When a (111) film of NiAs2 (about 10 Å thick, with Bi for the outermost As) is calculated with LDA, the density of states within about 0.2 eV of the Fermi level is 0.638 states/eV per atom. We ran GGA-PBEsol on the (11-20) surface of NiZnInBi (P3m1) (4.3 Å film) (remark: doubtful) and found that its density of states within about 0.2 eV of the Fermi level is 0.810 states/eV per atom. When the (11-20) facet of WMo2C3 (P-6m2) (4.3 Å thick film) is calculated with GGA-PBE, the density of states within about 0.2 eV of the Fermi level is 0.671 states/eV per atom. When the (100) facet of RhIrO4 (Cmmm) (12.8 Å thick film) is calculated with r²SCAN, the density of states within about 0.2 eV of the Fermi level is 0.648 states/eV per atom. We ran GGA-PBE on a thin film exposing the (100) face of Ta4NbC5 (roughly 9 Å in thickness, a {211} face of the cubic parent, outermost tantalum substituted with tungsten) and found that its density of states within about 0.2 eV of the Fermi level is 0.415 states/eV per atom. When the (101) facet of SrFe2As2 (strontium iron arsenide) (I4/mmm) (11.1 Å thick film) is calculated with GGA-PBEsol (remark: doubtful), the density of states within about 0.2 eV of the Fermi level is 1.065 states/eV per atom. When a freestanding sheet of PtSeTe (P3m1) (3 ML) is calculated with LDA, the density of states within about 0.2 eV of the Fermi level is 0.302 states/eV per atom. When a thin film exposing the (101) face of Th2Al (about 11 Å thick, with yttrium in place of the outermost thorium) is calculated with GGA-PBEsol, the density of states within about 0.2 eV of the Fermi level is 1.214 states/eV per atom. We ran GGA-PBE on a thin film exposing the (001) face of ZnPt (about 7 Å thick, with cadmium in place of the outermost platinum) (remark: doubtful) and found that its density of states within about 0.2 eV of the Fermi level is 0.484 states/eV per atom. We ran revPBE on B2 LiAg and found that its density of states within about 0.2 eV of the Fermi level is 0.293 states/eV per atom and its mean Fermi velocity is 10.20 10⁵ m/s. When the (110) facet of AuIn4 (Ccce) (8.3 Å thick film) is calculated with WC (remark: doubtful), the density of states within about 0.2 eV of the Fermi level is 0.406 states/eV per atom. We ran GGA-PBE on a (010) film of CoB (about 11 Å thick) and found that its density of states within about 0.2 eV of the Fermi level is 0.529 states/eV per atom. We ran GGA-PBE on the (100) surface of SrAg2Si2 (I4/mmm) (8.8 Å film) (remark: doubtful) and found that its density of states within about 0.2 eV of the Fermi level is 0.416 states/eV per atom. When the (110) facet of Hf3TiC2N2 (P4mm) (4.5 Å thick film) is calculated with vdW-DF-C09, the density of states within about 0.2 eV of the Fermi level is 0.310 states/eV per atom. We ran LDA on the (001) facet of delta′-dititanium nitride (I41/amd) (11.1 Å thick film) and found that its density of states within about 0.2 eV of the Fermi level is 0.613 states/eV per atom. When a thin film exposing the (001) face of TiSi2 (titanium disilicide) (with a thickness of about 11 Å) is calculated with LDA, the density of states within about 0.2 eV of the Fermi level is 0.589 states/eV per atom. When the (110) facet of cubic titanium dihydride (4.6 Å thick film) is calculated with r²SCAN, the density of states within about 0.2 eV of the Fermi level is 0.526 states/eV per atom. We ran PBE+D3(BJ) on a freestanding sheet of ZrTiSn2Se8 (P2/m) (2 ML) and found that its density of states within about 0.2 eV of the Fermi level is 0.237 states/eV per atom. We ran GGA-PBEsol on GaAlBi2 (P3m1) (remark: doubtful) and found that its density of states within about 0.2 eV of the Fermi level is 0.043 states/eV per atom. We ran GGA-PBEsol on the (001) facet of Nb2VSi6 (C222) (6.5 Å thick film) and found that its density of states within about 0.2 eV of the Fermi level is 0.957 states/eV per atom. We ran GGA-PBE on CoPtSi4 (P4/mmm) and found that its density of states within about 0.2 eV of the Fermi level is 0.214 states/eV per atom. When Hg (Im-3m) is calculated with WC, the density of states within about 0.2 eV of the Fermi level is 0.240 states/eV per atom and the mean Fermi velocity is 12.31 10⁵ m/s. When a freestanding sheet of Ce2TeI2 (R-3m) (layer count 1) is calculated with LDA, the density of states within about 0.2 eV of the Fermi level is 1.440 states/eV per atom, the spin polarisation near the Fermi level is 81.35 % and the largest spin moment on one atom is 1.598 μB. When the (110) facet of TiMoN (I41md) (4.4 Å thick film) is calculated with GGA-PBE, the density of states within about 0.2 eV of the Fermi level is 1.007 states/eV per atom.